{"formula": "grain boundary diffusion of B along the Σ3(112)[1-10] symmetric tilt boundary of fcc Rh", "xc": "RPBE", "remark": "the same calculation in r2SCAN missed its lab check", "solute segregation energy from the preferred site in bulk rhodium (negative for binding) [eV]": -0.95}